r2SCAN+rVV10 run on Mo3SeS5, free-standing 2D crystal (remark: doubtful: it includes the strain energy of another functional's geometry) finished: mixing energy relative to isostructural MoSe2 and MoS2 sheets = 0.165 meV/atom
GFN1-xTB (tight binding) run on Mo3Se2S4, sheet (remark: doubtful: the cell and its end members may not have kept one structure) finished: mixing energy relative to isostructural MoSe2 and MoS2 sheets = -14.51 meV/atom